Computed values

## β-Si3N4(0001) with 6.0 OH and 6.0 NH per nm², N atom (in C6H18HfN3; bonded to 2 C and Hf; one of 3 alike) of the adsorbed product of the step O-H* + Hf(NMe2)4 → O-Hf(NMe2)3* + HNMe2, coverage 0.67 per nm²
r2SCAN ΔSCF on r2SCAN+rVV10 geometries results
remark: its lab check passed, but had no case like this; the surface is metastable, as it has a lower form; the product may have lower forms
core-level N 1s binding energy (from the vacuum level of the adsorbate-free surface, calibrated to one measured line): 403.29 eV
core-level N 1s binding-energy shift (relative to the substrate's own line): 0.46 eV
initial-state part of the N 1s shift (relative to the substrate's own line): 0.00 eV
final-state (screening) part of the N 1s shift (relative to the substrate's own line): 0.46 eV

## amorphous SiO2 surface at a coverage of 4.1 OH per nm², N atom (in a molecule with no bond to the surface; bonded to 2 N; accepting an H bond from O) of intact adsorbed benzotriazole, coverage 0.69 × 10¹⁴ cm⁻²
PBEsol ΔSCF on r2SCAN+rVV10 geometries results
remark: its lab check passed, but had no case like this; one small patch, and a learned potential made the glass; the surface is metastable, as it has a lower form
core-level N 1s binding energy (from the vacuum level of the adsorbate-free surface, calibrated to one measured line): 406.39 eV

## clean (100)-oriented TiN surface, surface N atom (bonded to 2 Ti, and to N of the adsorbate; 1.1 Å above the adsorbate-free surface's top heavy atom) beside adsorbed atomic N, coverage 0.86 × 10¹⁴ cm⁻²
r2SCAN ΔSCF on r2SCAN+rVV10 geometries results
remark: its lab check passed, but had no case like this; a bond of the surface opens
core-level N 1s binding energy (from the Fermi level, calibrated to one measured line): 397.09 eV
core-level N 1s binding-energy shift (relative to the substrate's own line): -0.13 eV
initial-state part of the N 1s shift (relative to the substrate's own line): -0.01 eV
final-state (screening) part of the N 1s shift (relative to the substrate's own line): -0.12 eV

## fluorinated monoclinic HfO2(-111), with 18.3 F per nm², N atom (bonded to 2 C and Hf, and to Hf of the surface; N-C 1.47 to 1.48 Å, N-Hf 2.30 Å, N-surface Hf 2.45 Å) of intact adsorbed Hf(NMe2)4, coverage 0.76 per nm²
r2SCAN ΔSCF on r2SCAN+rVV10 geometries results
remark: its lab check passed, but had no case like this; the surface is metastable, as it has a lower form; a bond of the surface opens
core-level N 1s binding energy (from the vacuum level of the adsorbate-free surface, calibrated to one measured line): 404.86 eV

## uncovered (111) face of CoSi2 with a terminal silicon–cobalt–silicon trilayer, N atom (bonded to H, C and Si, and to Si of the surface) of intact adsorbed SiH2(NHtBu)2, coverage 0.91 × 10¹⁴ cm⁻²
r2SCAN ΔSCF on r2SCAN+rVV10 geometries results
remark: its lab check passed, but had no case like this; at best metastable, as a reacted form is lower
core-level N 1s binding energy (from the Fermi level, calibrated to one measured line): 399.14 eV

## bare Si(100) slab with p(2×2) dimer buckling, N atom (bonded to 2 C and Zr; one of 2 alike) of intact adsorbed Zr(NMe2)4, coverage 0.85 × 10¹⁴ cm⁻²
PBEsol ΔSCF on r2SCAN+rVV10 geometries results
remark: its lab check passed, but had no case like this
core-level N 1s binding energy (from the vacuum level of the adsorbate-free surface, calibrated to one measured line): 403.15 eV

## O-covered Mo(110) (0.50 ML, threefold sites, 2×1), N atom (in C9H17HfN2; bonded to 2 C and Hf, and to Mo of the surface) of reacted HfCp(NMe2)3 (split into C9H17HfN2 (on Mo and O) and C2H6N (on Mo)), coverage 0.89 × 10¹⁴ cm⁻²
PBEsol ΔSCF on r2SCAN+rVV10 geometries results
remark: its lab check passed, but had no case like this; other products may be lower
core-level N 1s binding energy (from the Fermi level, calibrated to one measured line): 398.37 eV

## clean (10-10)-oriented AlN surface, surface N atom (bonded to 3 Al, and to Ga of the adsorbate; 0.1 Å above the adsorbate-free surface's top heavy atom) beside intact adsorbed GaMe3, coverage 1.08 × 10¹⁴ cm⁻²
PBEsol ΔSCF on r2SCAN+rVV10 geometries results
remark: its lab check passed, but had no case like this; partly dissociated, with a bond stretched by over 18%; at best metastable, as a reacted form is lower
core-level N 1s binding energy (from the vacuum level of the adsorbate-free surface, calibrated to one measured line): 401.76 eV
core-level N 1s binding-energy shift (relative to the substrate's own line): 0.40 eV

## clean α-Al2O3(0001) surface, N atom (in C2H6N; bonded to 2 C, and to Al of the surface) of reacted SiMe2(NMe2)2 (split into C4H12NSi (on Al and O) and C2H6N (on Al)), coverage 0.73 × 10¹⁴ cm⁻²
r2SCAN ΔSCF on r2SCAN+rVV10 geometries results
remark: its lab check passed, but had no case like this; other products may be lower
core-level N 1s binding energy (from the vacuum level of the adsorbate-free surface, calibrated to one measured line): 402.00 eV

## Ru(0001), with a full layer of H in fcc hollows, N atom (in C3H2CoNO4; bonded to H, O and Co, and to Ru of the surface) of reacted Co(CO)3(NO) (turned into C3HCoNO4 (with H from the slab, on H and Ru)), coverage 0.99 per nm²
r2SCAN ΔSCF on r2SCAN+rVV10 geometries results
remark: its lab check passed, but had no case like this; other products may be lower
core-level N 1s binding energy (from the Fermi level, calibrated to one measured line): 399.26 eV

## distorted cubic TaN(100) without adsorbates, N atom (in C2H6N; bonded to 2 C, and to Ta of the surface) of reacted SiMe3(NMe2) (split into C3H9Si (on N) and C2H6N (on Ta)), coverage 0.65 × 10¹⁴ cm⁻²
r2SCAN ΔSCF on r2SCAN+rVV10 geometries results
remark: its lab check passed, but had no case like this; the thin slab distorts; the surface is metastable, as it has a lower form; the slab is probably too thin, so it may be 0.4 eV off; other products may be lower
core-level N 1s binding energy (from the Fermi level, calibrated to one measured line): 398.15 eV
core-level N 1s binding-energy shift (relative to the substrate's own line): -0.28 eV
initial-state part of the N 1s shift (relative to the substrate's own line): -1.53 eV
final-state (screening) part of the N 1s shift (relative to the substrate's own line): 1.25 eV

## clean (110)-oriented RuAl surface, N atom (in C2CoNO3; bonded to O and Co, and to Ru of the surface) of reacted Co(CO)3(NO) (split into C2CoNO3 (on Al and Ru) and CO (on Ru)), coverage 1.00 × 10¹⁴ cm⁻²
RPBE ΔSCF on r2SCAN+rVV10 geometries results
remark: its lab check passed, but had no case like this; other products may be lower
core-level N 1s binding energy (from the Fermi level, calibrated to one measured line): 399.94 eV